{"compound": "fcc Cu(100)/rock-salt NiO(100)", "method": "r2SCAN+rVV10", "remark": "this method failed a lab check: work of separation", "ideal work of separation (W_sep) [J/m^2]": 1.62}
{"compound": "orthorhombic Ge2ON2(110)/trigonal La2O3(01-11)", "method": "r2SCAN+rVV10", "ideal work of separation (W_sep) [J/m^2]": 1.87, "smallest cross-interface atomic separation [Å]": 1.79, "interface dipole [eV]": 2.06}
{"compound": "Cu3Au(111) deposited on LaOBr(001) (matlockite type)", "method": "r2SCAN+rVV10", "remark": "this method failed a lab check: a work of adhesion's change between two substrates", "separation work [J/m^2]": 0.40, "work of adhesion (capped at twice the metal surface energy) [J/m^2]": 0.40, "wetting angle [degrees]": 139}
{"compound": "CuPd(110) deposited on B-ended HfB2(0001) (aluminium diboride type)", "method": "r2SCAN+rVV10", "separation work [J/m^2]": 4.28, "work of adhesion (capped at twice the metal surface energy) [J/m^2]": 3.90, "wetting angle [degrees]": 0, "metal–substrate distance [Å]": 1.80}